## Ag3TeS3 in P21/m, (0 0 1) surface plane, 8.1 Å film
HSE06 results
remark: doubtful: it includes the strain energy of another functional's geometry
surface energy: 0.25 J/m²

## Y3AuAl3Ge2 in P-62m
PET-MAD-S 1.6 (machine-learned potential) results
volume: 20.2 Å³ per atom

## Sr2Rh3CuGa4 in P-4m2, neutral Ga-on-Rh antisite (5-fold site), 30-atom cell, from the pure elements
HSE06 results
remark: doubtful: it includes the strain energy of another functional's geometry
formation energy: 1.06 eV

## Ta4FeCo in I422
HSE06 results
density of states within about 0.2 eV of the Fermi level: 0.641 states/eV per atom

## ordered ZnS0.5Te0.5 in P3m1, neutral Te vacancy (V_Te) (site 2 of 4), 48-atom cell
PBE0-1/3 results
calculated widest gap near the Fermi level: 2.192 eV
calculated gap between filled and empty levels: 2.192 eV
measured: undoped ZnS0.5Te0.5 (alloy): band gap = 2.36 eV

## xifengite (Fe5Si3), Si-site Li (Li_Si), 1 in 12
r²SCAN results
remark: doubtful: the reference from which the result counts may be unsound
substitution energy: 1.56 eV

## Sc2CoSi2 in P4/mbm, (1 0 0) surface plane, 9.1 Å film
MACE-MPA-0 (machine-learned potential) results
surface energy: 1.65 J/m²

## TaMo7 in P4/mmm, neutral Mo vacancy (site 3 of 4), 32-atom cell
HSE06 results
density of states within about 0.4 eV of the Fermi level: 0.496 states/eV per atom

## α-La2W2O9, W-site Y (Y_W) (6-fold site), 1 in 4
r²SCAN results
substitution energy: 4.34 eV

## K3Na3Pt3SbTe5 in P1, far pair
r2SCAN+rVV10 results
remark: doubtful: it includes the strain energy of another functional's geometry
interaction energy of the pair (negative for attraction): -0.009 eV

## PtPdTe3S, Pt-site Ni (Ni_Pt) in a sheet, 1 in 4
vdW-DF-cx results
remark: doubtful
work function: 4.48 eV

## ZrTaC2 in P4/nmm, (001) surface, 9.1 Å film
r²SCAN results
surface energy: 1.65 J/m²

## Ta4SnC2As in P-6m2
LDA results
density of states within about 0.4 eV of the Fermi level: 0.392 states/eV per atom

## NaAlSi in P4/nmm, neutral Si-on-Al antisite defect (Si_Al), 24-atom cell, from the pure elements
PBEsol results
formation energy: 0.52 eV

## ordered Zr0.75Ti0.25Te2 in C2/m, neutral interstitial F atom (F_i), 24-atom cell
rVV10 results
density of states within about 0.4 eV of the Fermi level: 0.372 states/eV per atom

## Co6Ni7Cu in P3m1, Ni-site Ag (Ag_Ni) (site 6 of 7), 14.3% Ag
PBEsol results
remark: doubtful
net spin moment of the cell: 13.64 μB